Calculations on Pb8Cd2SeS5Te4 (Cm) with HSE12 (remark: doubtful: it includes the strain energy of another functional's geometry) yield a mixing enthalpy with respect to R-3m Pb4CdSe3Te2 and R-3m Pb4CdS3Te2 of -1.078 meV atom⁻¹.